Calculated properties

tetragonal Rh₂NiAl₃ (P4/mmm) by optB88-vdW -> atomic volume 13.3 Å^3/atom
Mg7S3SeTe3 (R3m) by PBEsol -> atomic volume 27.4 Å^3/atom